V_O with added N near the a-ZrO₂/a-Al₂O₃ interface, 0.1 Å from interface 1 on the amorphous Al₂O₃ side
functional: hybrid DFT (HSE06)
remark: one site in one model; includes a wider rearrangement of the stack; this method missed its lab check
+1/-1 CTL referenced to the VBM of amorphous ZrO₂: 2.49 eV